Calculated properties

Formula & Symmetry & System & Functional & Remark & Heat of formation [eV atom⁻¹] \\
\hline
NiGe & P213 & - & r²SCAN & - & -0.10 \\
Ti$_{3}$MoSi$_{2}$ & #42 & - & r²SCAN & - & -0.67 \\
ordered Mg$_{0.5}$Zn$_{0.375}$Cd$_{0.125}$Te & #5 & - & GGA-PBEsol & - & -0.59 \\
ordered MgHf$_{0.5}$Zr$_{0.5}$N$_{2}$ & #10 & - & RPA@r2SCAN & doubtful: it includes the strain energy of another functional's geometry & -1.56 \\
Fe2AgSe2 & I4/mmm & - & revTPSS & - & 0.03 \\
ordered Mg$_{0.2}$Hg$_{0.8}$S$_{0.2}$Te$_{0.8}$ & #119 & - & GGA-PBEsol & - & -0.26 \\
TaAg$_{2}$Cu & #123 & - & mBEEF & - & 0.24 \\
Mn$_{2}$Hg$_{5}$Ga & #55 & - & HSE & not the ground state & 0.04 \\
Zr4GeSSe9 & Cm & - & rev-vdW-DF2 & - & -1.12 \\
YPd$_{2}$Zn & #51 & - & LAK & doubtful: it includes the strain energy of another functional's geometry & -0.60 \\
NiTa$_{2}$Ge$_{2}$ & #12 & - & MACE-MPA-0 (machine-learned potential) & - & -0.30 \\
IrCo$_{4}$Al$_{5}$ & #123 & - & BLYP & - & -0.67 \\
Cu$_{2}$InSeS$_{2}$ & #9 & - & mBEEF & doubtful: it includes the strain energy of another functional's geometry & -0.41 \\
CoPdS2 & P-6m2 & - & GGA-PBEsol & - & -0.27 \\
NaAgZn$_{2}$F$_{6}$ & #123 & - & rSCAN & doubtful: it includes the strain energy of another functional's geometry & -2.34 \\
Ti$_{2}$Al$_{3}$ & #139 & - & PET-OMat-S (machine-learned potential) & - & -0.33 \\
WV$_{2}$S$_{2}$Se$_{4}$ & #156 & ferromagnetic order & LDA & doubtful: it includes the strain energy of another functional's geometry & -0.80 \\
ZrMo2S8 & C2/m & - & LDA & doubtful: it includes the strain energy of another functional's geometry & -0.60 \\
Y2H2BrI3 & P-3m1 & P-3m1 order with 20% unlike pairs & r2SCAN+D3(BJ) & - & -1.67 \\
Cd$_{4}$MnPd$_{5}$ & #123 & - & SevenNet-l3i5 (machine-learned potential) & not the ground state & -0.36 \\
InBiSSe2 & P3m1 & - & r²SCAN & doubtful: it includes the strain energy of another functional's geometry & -0.55 \\
GeNiSi & #62 & - & GGA-PBEsol & - & -0.21 \\
C$_{4}$H$_{24}$Cl$_{2}$N$_{8}$NiO$_{8}$Se$_{4}$ & #2 & - & rVV10 & - & -0.21 \\
Hf$_{2}$MoCd & #123 & - & OFR2 & - & -0.12 \\